Simulation summary

When the (013) surface of orthorhombic Sr₃Rh₈B₆ (space group Fmmm) is calculated with DFT (r2SCAN), the E_surf is 1.63 J/m².
When the (310) surface of tetragonal Nb₄CrSi₃ (space group I4/mcm) is calculated with DFT (r2SCAN), the E_vac − E_F is 4.33 eV.
When hexagonal Ca₃SbBO₃ (space group P6₃/mmc) is calculated with r2SCAN, quasi-harmonic to first order, the α_V/3 at 300 K (r2SCAN) is 13.2 10⁻⁶/K, the mean α_L (r²SCAN, 300–1000 K) is 14.1 10⁻⁶/K, the average Grüneisen parameter at 300 K (r2SCAN) is 1.45 and the r2SCAN thermal pressure coefficient at 300 K is 2.52 MPa/K.
We ran AMSET without the carriers' screening of phonons (r2SCAN's bands fitted to HSE06's, with spin-orbit coupling) on triclinic CuVO₃ (space group P1̄) (temperature: 600, bands: hse06, carriers: electrons, doping: 19) and found that its n-type Seebeck coefficient S (10¹⁹ cm⁻³, 600 K, AMSET) is -576 μV K⁻¹, its maximum n-type power factor at 600 K (AMSET) is 2.0 μW/(cm K²), its n-type PF_max at 600 K (AMSET, best axis) is 3.1 μW/(cm K²), its thermoelectric power factor (PF) anisotropy ratio, best/worst axis, with electron doping optimised for the best axis (AMSET, T = 600 K) is 2.6 and its maximum figure of merit zT under electron doping at 600 K using an assumed lattice thermal conductivity is 0.12.